Calculated properties

crystal  functional  remark  migration energy of the F–vacancy pair on Ir sites along [001] [eV]  migration energy of the F–vacancy pair on Ir sites along [1-20] [eV]  F_i migration barrier, [001] direction [eV]  F_i migration barrier, [1-20] direction [eV]
intergranular diffusion of F along the Σ5 (210)[001] symmetrical tilt boundary in fcc Ir  RPBE  the same calculation in r2SCAN missed its lab check  1.68  1.99  0.95  1.07